Calculated properties

compound & system & functional & remark & harmonic wavenumber (intensity-weighted mean) [cm-1] \\
\hline
α-cristobalite SiO2(101) surface with 4.9 single silanol groups per nm² & band of the bend of OH bonded to Si (mixed with the Si-O stretch of OH bonded to Si; bend of OH bonded to B; the highest in wavenumber of 3 such; 2 modes per cell) at the reacting site before the step B-O-H* + HfCl4 → B-O-HfCl3* + HCl (earlier: BCl3 binds at O-H and loses Cl as HCl, then H2O replaces the grafted group's Cl with OH, releasing HCl (twice)), 1.6 nm² cell & r²SCAN+rVV10 & such values missed their lab check in r2SCAN+rVV10 & 996 \\
NH2/NH-terminated β-Si3N4(10-10) (4.5 NH2 nm⁻², 4.5 NH nm⁻²) & band of the Si-C stretch of CH3 bonded to Si (mixed with the rock of CH3 bonded to Si; 3 modes per cell) at the reacting site after the step N-H* + SiMe3(NMe2) → N-SiMe3* + HNMe2, 1.3 nm² cell & rev-vdW-DF2 & such values missed their lab check in r2SCAN+rVV10; the product may have lower forms & 666 \\